Simulation summary

Q: What does r2SCAN meta-GGA give for Pa2InC (space group P63/mmc) (remark: the magnetic order is undecided)?
A: The largest atomic moment is 0.13 μB, the magnetisation is 0.09 T, the size of the spin polarisation at Fermi level is 12 % and the lead of parallel spins over the best other order is 2 meV per magnetic atom.

Q: What does r2SCAN meta-GGA give for CePt2Sn2 (space group P21/m) (remark: the magnetic order is undecided)?
A: The largest atomic moment is 1.02 μB, the magnetisation is 0.11 T, the size of the spin polarisation at Fermi level is 15 % and the lead of parallel spins over the best other order is 0.0 meV per magnetic atom.

Q: What does r2SCAN+U give for SrCo(AsO4)(OH) (space group P212121)?
A: The largest atomic moment is 2.55 μB, the magnetisation is 0.00 T and the lead of parallel spins over the best other order is -4 meV per magnetic atom.

Task: estimate the r2SCAN meta-GGA result for Co2TeSe3 (space group Pc).
Answer: largest atomic moment 1.22 μB, magnetisation 0.21 T, size of the spin polarisation at Fermi level 100 % and lead of parallel spins over the best other order 68 meV per magnetic atom